Computed values

HSE gives CoAgCu4 (Amm2, no. 38) (1:1 superlattice) (remark: doubtful: it includes the strain energy of another functional's geometry) a formation energy from the elements of 0.13 eV atom⁻¹.
r²SCAN predicts that GeSeS (Pmmn) (4 + 4 superlattice) (remark: doubtful: it includes the strain energy of another functional's geometry) has a formation energy from the elements of -0.31 eV atom⁻¹.
LDA predicts that Co2PdNi3 (P3m1, no. 156) (remark: doubtful: it includes the strain energy of another functional's geometry) has a formation energy from the elements of 0.10 eV atom⁻¹.
r2SCAN-L predicts that Sr2InSi (Amm2, no. 38) has a formation energy from the elements of -0.49 eV atom⁻¹.
r2SCAN+rVV10 gives TiSeHBr (R3m) (remark: doubtful: it includes the strain energy of another functional's geometry) a formation energy from the elements of -1.11 eV atom⁻¹.
HSE gives ordered Sr0.5Ca0.5GeN (P4mm, no. 99) (1:1 superlattice) a formation energy from the elements of -0.55 eV atom⁻¹.
GGA-PBEsol predicts that Li2Se2AsPS2 (Pm, no. 6) (3:3 superlattice) has a formation energy from the elements of -0.62 eV atom⁻¹.
HSE gives RbCuC2 (P4_2/mmc, no. 131) a formation energy from the elements of 0.23 eV atom⁻¹.
GGA-PBEsol gives A15 Nb3In a formation energy from the elements of -0.02 eV atom⁻¹.
LDA predicts that BaMgPH (P3m1) (remark: doubtful: it includes the strain energy of another functional's geometry) has a formation energy from the elements of -0.96 eV atom⁻¹.
r²SCAN predicts that ordered Zn0.5Hg0.5AsP (R3m, no. 160) (1:1 superlattice) (remark: doubtful: it includes the strain energy of another functional's geometry) has a formation energy from the elements of 0.21 eV atom⁻¹.
GGA-PBEsol gives La2NiPtGe4 (Amm2) (1 + 1 superlattice) a formation energy from the elements of -0.90 eV atom⁻¹.
GGA-PBEsol gives Co2CuPtNi2Si6 (Pm) (1 + 1 superlattice) a formation energy from the elements of -0.38 eV atom⁻¹.
vdW-DF-cx gives TiPd2 (I4/mmm, no. 139) (remark: doubtful: it includes the strain energy of another functional's geometry) a formation energy from the elements of -0.66 eV atom⁻¹.
PET-MAD-S 1.6 (machine-learned potential) gives NbAs (I4_1md, no. 109) a formation energy from the elements of -0.79 eV atom⁻¹.
MACE-MPA-0 (machine-learned potential) gives Nb2Ir3Ru3 (P-3m1, no. 164) (2:2 superlattice) a formation energy from the elements of -0.37 eV atom⁻¹.
r²SCAN gives TiW (Pm-3m) a formation energy from the elements of 0.12 eV atom⁻¹.
GGA-PBEsol gives LiAuSe (Cmcm, no. 63) (remark: doubtful: it relaxed to a cell whose proportions differ from the given one's by over 8%) a formation energy from the elements of -0.56 eV atom⁻¹.
GGA-PBEsol predicts that Cr2NiB2 (Immm, no. 71) has a formation energy from the elements of -0.43 eV atom⁻¹.
GGA-PBEsol gives ordered HfTiTe1.5Se1.5 (Pm, no. 6) (1:1 superlattice) a formation energy from the elements of -1.00 eV atom⁻¹.
SevenNet-0 (machine-learned potential) predicts that Li4CaPbP2H2 (Amm2, no. 38) (1:1 superlattice) has a formation energy from the elements of -0.52 eV atom⁻¹.
GGA-PBEsol predicts that ordered Sc2Sn0.5Ge0.5S (P2/m, no. 10) (1:1 superlattice) has a formation energy from the elements of -1.34 eV atom⁻¹.
GGA-PBEsol predicts that Pt3Mg2In (P4/mmm, no. 123) has a formation energy from the elements of -0.68 eV atom⁻¹.
GGA-PBEsol predicts that ordered Ba0.5Sr0.5CdBiH (P4mm, no. 99) (1:1 superlattice) has a formation energy from the elements of -0.50 eV atom⁻¹.
LDA predicts that FeRhPt (I4mm, no. 107) (remark: not the ground state; doubtful: it includes the strain energy of another functional's geometry) has a formation energy from the elements of -0.07 eV atom⁻¹.
optPBE-vdW gives BeMgCdSSe2 (Pmm2, no. 25) (1:1 superlattice) (remark: doubtful: it includes the strain energy of another functional's geometry) a formation energy from the elements of -0.94 eV atom⁻¹.
r²SCAN gives Fe6RuIr (P-3m1, no. 164) (2:2 superlattice) (remark: doubtful: a missing or small moment may come from starting with too little spin, or none) a formation energy from the elements of 0.47 eV atom⁻¹.
PET-OMat-S (machine-learned potential) predicts that Nb6GeSb (P-4m2, no. 115) (2:2 superlattice) has a formation energy from the elements of -0.27 eV atom⁻¹.
HSE gives ordered TaTeSe1.5S1.5 (Pm, no. 6) (1:1 superlattice) a formation energy from the elements of -0.52 eV atom⁻¹.
GGA-PBEsol predicts that LaAuInGa2 (Imm2, no. 44) has a formation energy from the elements of -0.63 eV atom⁻¹.
LDA gives Ag2SnAsP (P2/m, no. 10) (1:1 superlattice) (remark: doubtful: it includes the strain energy of another functional's geometry) a formation energy from the elements of 0.13 eV atom⁻¹.
LDA predicts that GaAlO3 (R3c, no. 161) (remark: doubtful: it includes the strain energy of another functional's geometry) has a formation energy from the elements of -2.94 eV atom⁻¹.